Computed values

crystal; space group; system; experiment; functional; calculated band-gap energy [eV]
monoclinic Bi2Sb4Se2Te7; No. 12; [010] axis strained uniaxially by +2.4%; -; TPSS; 0.0
cubic potassium fluoride; No. 225; [111] axis strained uniaxially by +1.5%; unstrained KF (rocksalt, Fm-3m): band gap = 10.7 eV; HSE06@PBE; 8.4
tetragonal germania; No. 92; at p = 6 GPa; GeO2 (rutile, P42/mnm) at ambient pressure: band gap = 4.68 eV; HSE06@PBE; 5.0
NiAs-type manganese selenide; No. 194; (0001) in-plane biaxial strain of +2%; unstrained MnSe (NaCl type, Fm-3m): band gap = 2.5 eV; GGA-PBE; 0.2